Calculated properties

| Compound | Symmetry | Theory | Result |
|---|---|---|---|
| TlOH·H₂O | Pc | vdW-DF2 | E_nonpolar − E_polar 29.9 meV per atom; barrier height ΔE for switching the polarization from +P to −P 29.9 meV per atom |
| K₂CdSiTe₄ | I4̄2m | r²SCAN+rVV10 | magnetization M 0.0 μB per atom |